DFT-r2SCAN predicts that tetragonal Cu₂ZrTi (P4mm) (keeping the HfZrCu₂ lattice) (remark: without LO-TO splitting) has a highest Γ-point phonon frequency of 241 cm^-1.

r2SCAN+SOC predicts that tetragonal Ag₂PdTi₃ (P4/mmm) has an electronic DOS in a window of about ±0.2 eV centered on the Fermi energy of 0.853 states/eV per atom, a largest local magnetic moment (spin contribution) of 0.783 μB and a largest single-atom μ_orb (magnitude) of 0.012 μB.

MS2 predicts that zinc-blende SiGe (F-43m) (uniaxial [110] strain of +1.5%) has a computed VBM–CBM gap of 0.8 eV. As measured, Si0.5Ge0.5 (alloy, amorphous) has an optical gap of 1.45 eV (film, hydrogenated a-Si,Ge:H, about 50 at.% Ge, glow discharge, Tauc plot).

MACE-MPA-0 (machine-learned potential) gives orthorhombic TaInY₂O₇ (Ama2) (remark: without LO-TO splitting) a highest Γ-point phonon frequency of 861 cm^-1.

DFT (LDA) predicts that BaSrCa2O8 (C2/m) (remark: doubtful: it includes the strain energy of another functional's geometry) has a mixing energy relative to SrCaO₄ and BaCaO₄ in the C2/m structure of 9.794 meV/atom.

B1WC predicts that ZnIn2Te2Se2 (C2) has a computed smallest direct gap of 1.463 eV.

r2SCAN+D3(BJ) gives trigonal Hg₄SeTe₃ (P3m1) a mean atomic volume of 33 Å³/atom.

DFT-PBEsol gives TiMoAl4 (Amm2) a lowest q = 0 optical phonon frequency ν_opt (minus sign if imaginary) of 176.8 cm^-1.

optB86b-vdW gives monoclinic Tl₂LaAcSe₂S₂ (P2/m) a computed VBM–CBM gap of 2.0 eV.

DFT-r2SCAN gives FrKI2 (R-3m) (+3% biaxial strain in the (0001) plane) a static ε_r of 5.

DFT (LDA) predicts that tetragonal Al₂InPAs₂ (I-4m2) has a single-crystal elastic constant C13 of 58.35 GPa, a single-crystal elastic constant C33 of 105.1 GPa, a single-crystal elastic constant C44 of 48.68 GPa, an isotropic Poisson ratio (VRH) of 0.286, a Vickers hardness H_V from an empirical formula of 5.682 GPa and a longitudinal acoustic velocity (polycrystalline average) of 5.462 km/s.

HSE12s+SOC predicts that Zr2AuAs4 (P-4m2) has a mean atomic volume of 19 Å³/atom.